Simulation summary

Q: What does r²SCAN-D4/SMD//B3LYP-D4 give for Si-O bond breaking by H2O, with assistance from H₂SO₄, in the water-solvated SiF₃-OSiH₃ cluster model of SiO₂ (3 extra explicit H2O, [preassociated etchant] = 1 M, associative mechanism) (remark: this method missed its lab check)?
A: The relative free energy of the product complex (PC) at 25 °C, with the sum of the isolated reactants set to zero is 27.9 kJ mol⁻¹.

Task: estimate the binary-encounter-Bethe (BEB) theory on Hartree-Fock orbitals with an ωB97M-V threshold result for gaseous Mn(EtCp)2 (name: bis(ethylcyclopentadienyl)manganese) (remark: not checked against measurements; its ionization threshold is unsure; a ground state's spin is unsure).
Answer: total EI cross section (8 eV) 0.251 Å², total EI cross section (10 eV) 1.19 Å² and total EI cross section (12 eV) 2.77 Å²

Task: estimate the LAK on r²SCAN geometries result for a Zn atom (bonded to 4 O; 3.74 Å from the defect) at interstitial H (charge -1; as H on metal; nearest metals Zn at 1.7 Å, Ga at 1.8 Å, In at 2.6 Å, Ga at 3.0 Å and Zn at 3.0 Å) in a-In–Ga–Zn–O with cation ratio In:Ga:Zn = 2:1:3 (remark: such values missed their lab check; a learned potential made the glass; usually not the lowest form at this charge).
Answer: ⁶⁷Zn quadrupolar coupling constant C_Q 21.6 MHz

Task: estimate the LC-ωPBE-D3(BJ)/SMD//B3LYP-D4 result for the cleavage of the Ti–O bond of the titanium silicate cluster model TiF₃-OSi(OH)₃ by OH⁻ in water (1 M etchant, +3 explicit H2O, hydrolytic cleavage) (remark: this method missed its lab check; the metal has fewer neighbors than in many solids, so may react far more easily than its film; the metal may hold too few waters; ωB97M-V's barriers on metals are below measured ones; forms with a further bridge, which can be much lower, were left out).
Answer: largest free energy barrier at 25 °C measured from the reactants or any preceding minimum 19.0 kJ mol⁻¹ and log10 of the Eyring rate constant per bond (s⁻¹) at 25 °C and 1 M etchant 9.5